Formula; Space group; Case; Method; Result
InHF2; P4/mmm; biaxial ε∥ = -1.6%, (001) plane; PBEsol; cell volume per atom 16 Å³ per atom
half-Heusler HfNiSi; -; -; PBEsol; "orientationally averaged effective hole mass (harmonic average) 0.710 m0; G_VRH 94.09 GPa; polycrystalline Young's modulus (Hill) 237.8 GPa; C44 93.66 GPa; polycrystalline transverse sound velocity 3.173 km s⁻¹"